First-principles data

We ran r2SCAN+D3 on glassy Ge10Sb22Se68 (at.%) (remark: a learned potential made the glass) and found that its formation energy is -0.145 eV/atom. When glassy (MgO)0.659(Al2O3)0.198(TiO2)0.084(SiO2)0.06 is calculated with r²SCAN (remark: a learned potential made the glass), the formation energy is -2.965 eV/atom. We ran r²SCAN on glassy Si0.61Al0.34Sc0.05O1.14N0.44 (remark: a learned potential made the glass) and found that its formation energy is -2.414 eV/atom. We ran r2SCAN+D3 on amorphous Sb21Si16Te56.7Se6.3 (remark: a learned potential made the glass) and found that its formation energy is -0.027 eV/atom. When glassy Ge37Sb17Te46 (at.%) is calculated with r2SCAN+D3 (remark: a learned potential made the glass), the formation energy is 0.051 eV/atom. When glassy Si0.8Sr0.2O1.38N0.28 is calculated with r²SCAN (remark: a learned potential made the glass), the formation energy is -2.645 eV/atom. When glassy (Al2O3)0.45(Y2O3)0.385(SiO2)0.165 is calculated with r²SCAN (remark: a learned potential made the glass), the formation energy is -3.403 eV/atom. We ran r2SCAN+D3 on amorphous Sb24Ge5Se53.2Te17.8 (remark: a learned potential made the glass) and found that its formation energy is -0.107 eV/atom. We ran r2SCAN+D3 on glassy Si16Se84 (at.%) (remark: a learned potential made the glass) and found that its formation energy is -0.147 eV/atom. When glassy Si0.68Sr0.32O1.35N0.22 is calculated with r²SCAN (remark: a learned potential made the glass), the formation energy is -2.771 eV/atom. When glassy (Al2O3)0.55(SiO2)0.31(TiO2)0.14 is calculated with r²SCAN (remark: a learned potential made the glass), the formation energy is -3.079 eV/atom. When amorphous Mg40Si36La24 oxynitride with 26% N is calculated with r²SCAN (remark: a learned potential made the glass), the formation energy is -2.591 eV/atom. We ran r²SCAN on glassy Si0.85Al0.15O1.17N0.5 (remark: a learned potential made the glass) and found that its formation energy is -2.285 eV/atom. When glassy Si15As25Te22.2Se37.8 (at.%) is calculated with r2SCAN+D3 (remark: a learned potential made the glass), the formation energy is -0.103 eV/atom. When glassy Si0.71Al0.22Ti0.07O1.52N0.25 is calculated with r²SCAN (remark: a learned potential made the glass), the formation energy is -2.639 eV/atom. When glassy Si0.67Al0.25La0.08O1.55N0.19 is calculated with r²SCAN (remark: a learned potential made the glass), the formation energy is -2.788 eV/atom. When amorphous Sb22Ge12S44.2Se21.8 is calculated with r2SCAN+D3 (remark: a learned potential made the glass), the formation energy is -0.196 eV/atom. When glassy La0.46Si0.41Sr0.08Y0.05O1.32N0.23 is calculated with r²SCAN (remark: a learned potential made the glass), the formation energy is -3.081 eV/atom. We ran r²SCAN on glassy (SiO2)0.734(La2O3)0.266 (remark: a learned potential made the glass) and found that its formation energy is -3.285 eV/atom. We ran r²SCAN on glassy (Al2O3)0.331(SiO2)0.621(Y2O3)0.048 (remark: a learned potential made the glass) and found that its formation energy is -3.054 eV/atom. When glassy Ga14As41Te45 (at.%) is calculated with r2SCAN+D3 (remark: a learned potential made the glass), the formation energy is -0.014 eV/atom. We ran r²SCAN on glassy Si0.86La0.14O1.2N0.49 (remark: a learned potential made the glass) and found that its formation energy is -2.414 eV/atom. We ran r²SCAN on glassy (La2O3)0.379(SiO2)0.483(TiO2)0.138 (remark: a learned potential made the glass) and found that its formation energy is -3.436 eV/atom. We ran r²SCAN on amorphous Mg55Si37Ti8 oxynitride with 36% N (remark: a learned potential made the glass) and found that its formation energy is -2.227 eV/atom.